{"formula": "Ca1 Mn1 O6 Sb1", "sg": "P-31c", "case": "temp. 600 K", "xc": "r²SCAN+U", "remark": "metallic, and in good metals electrons carry most of the heat; the lattice part leaves out scattering by electrons, so may be too high", "lattice thermal conductivity within one 100 nm grain (a) [W/(m K)]": 2.5, "lattice thermal conductivity within one 100 nm grain (b) [W/(m K)]": 2.5, "lattice thermal conductivity within one 100 nm grain (c) [W/(m K)]": 1.1}
{"formula": "VSbSe3", "sg": "Pnma", "case": "at 600 K", "xc": "r²SCAN+rVV10", "lattice thermal conductivity within one 100 nm grain (a) [W/(m K)]": 0.58, "lattice thermal conductivity within one 100 nm grain (b) [W/(m K)]": 2.2, "lattice thermal conductivity within one 100 nm grain (c) [W/(m K)]": 0.36}
{"formula": "In2 Se4 Zn1", "sg": "P-42m", "case": "temp. 300 K", "xc": "r²SCAN+rVV10", "lattice thermal conductivity within one 100 nm grain (a) [W/(m K)]": 3.5, "lattice thermal conductivity within one 100 nm grain (b) [W/(m K)]": 3.5, "lattice thermal conductivity within one 100 nm grain (c) [W/(m K)]": 3.3}
{"formula": "SrCuAs", "sg": "P63/mmc", "case": "at 300 K", "xc": "r²SCAN", "lattice thermal conductivity within one 100 nm grain (a) [W/(m K)]": 4.3, "lattice thermal conductivity within one 100 nm grain (b) [W/(m K)]": 4.3, "lattice thermal conductivity within one 100 nm grain (c) [W/(m K)]": 2.9}
{"formula": "FeRuO4", "sg": "I41md", "case": "at 600 K", "xc": "r²SCAN+U", "lattice thermal conductivity within one 100 nm grain (a) [W/(m K)]": 5.0, "lattice thermal conductivity within one 100 nm grain (b) [W/(m K)]": 5.0, "lattice thermal conductivity within one 100 nm grain (c) [W/(m K)]": 5.6}
{"formula": "C1 Ga4 O4", "sg": "Cmc2₁", "case": "temp. 300 K", "xc": "r²SCAN", "lattice thermal conductivity within one 100 nm grain (a) [W/(m K)]": 11, "lattice thermal conductivity within one 100 nm grain (b) [W/(m K)]": 5.2, "lattice thermal conductivity within one 100 nm grain (c) [W/(m K)]": 7.3}
{"formula": "chondrodite (Mg₅Si₂O₈F₂)", "case": "temp. 600 K", "xc": "r²SCAN", "lattice thermal conductivity within one 100 nm grain (a) [W/(m K)]": 3.6, "lattice thermal conductivity within one 100 nm grain (b) [W/(m K)]": 4.7, "lattice thermal conductivity within one 100 nm grain (c) [W/(m K)]": 3.5}
{"formula": "monoclinic Ba₂MgSi₂O₇", "case": "temp. 300 K", "xc": "r²SCAN", "lattice thermal conductivity within one 100 nm grain (a) [W/(m K)]": 3.3, "lattice thermal conductivity within one 100 nm grain (b) [W/(m K)]": 1.6, "lattice thermal conductivity within one 100 nm grain (c) [W/(m K)]": 3.4}
{"formula": "Ag2GaAlO4", "sg": "I-4", "case": "at 300 K", "xc": "r²SCAN", "lattice thermal conductivity within one 100 nm grain (a) [W/(m K)]": 1.0, "lattice thermal conductivity within one 100 nm grain (b) [W/(m K)]": 1.0, "lattice thermal conductivity within one 100 nm grain (c) [W/(m K)]": 0.78}
{"formula": "ZnP", "sg": "P-1", "case": "at 300 K", "xc": "r²SCAN", "lattice thermal conductivity within one 100 nm grain (a) [W/(m K)]": 4.3, "lattice thermal conductivity within one 100 nm grain (b) [W/(m K)]": 5.2, "lattice thermal conductivity within one 100 nm grain (c) [W/(m K)]": 2.4}
{"formula": "Bi1 Na3 O4", "sg": "P2/c", "case": "temp. 300 K", "xc": "r²SCAN", "lattice thermal conductivity within one 100 nm grain (a) [W/(m K)]": 2.2, "lattice thermal conductivity within one 100 nm grain (b) [W/(m K)]": 1.7, "lattice thermal conductivity within one 100 nm grain (c) [W/(m K)]": 2.5}
{"formula": "Ag6 O8 Se1 Si1", "sg": "I4₁/amd", "case": "temp. 300 K", "xc": "r²SCAN", "lattice thermal conductivity within one 100 nm grain (a) [W/(m K)]": 1.0, "lattice thermal conductivity within one 100 nm grain (b) [W/(m K)]": 1.0, "lattice thermal conductivity within one 100 nm grain (c) [W/(m K)]": 1.1}
{"formula": "Ba1 Cu1 Dy1 Te3", "sg": "Cmcm", "case": "temp. 600 K", "xc": "r²SCAN+rVV10", "lattice thermal conductivity within one 100 nm grain (a) [W/(m K)]": 1.1, "lattice thermal conductivity within one 100 nm grain (b) [W/(m K)]": 0.43, "lattice thermal conductivity within one 100 nm grain (c) [W/(m K)]": 0.64}
{"formula": "corundum-type Lu₂S₃", "case": "temp. 600 K", "xc": "r²SCAN", "lattice thermal conductivity within one 100 nm grain (a) [W/(m K)]": 1.8, "lattice thermal conductivity within one 100 nm grain (b) [W/(m K)]": 1.8, "lattice thermal conductivity within one 100 nm grain (c) [W/(m K)]": 2.1}
{"formula": "T′-Nd2CuO4", "sg": "I4/mmm", "case": "at 300 K", "xc": "r²SCAN", "lattice thermal conductivity within one 100 nm grain (a) [W/(m K)]": 6.4, "lattice thermal conductivity within one 100 nm grain (b) [W/(m K)]": 6.4, "lattice thermal conductivity within one 100 nm grain (c) [W/(m K)]": 3.2}
{"formula": "Al1 Ir1 O6 Sc1", "sg": "P-31c", "case": "temp. 600 K", "xc": "r²SCAN", "lattice thermal conductivity within one 100 nm grain (a) [W/(m K)]": 4.2, "lattice thermal conductivity within one 100 nm grain (b) [W/(m K)]": 4.2, "lattice thermal conductivity within one 100 nm grain (c) [W/(m K)]": 3.0}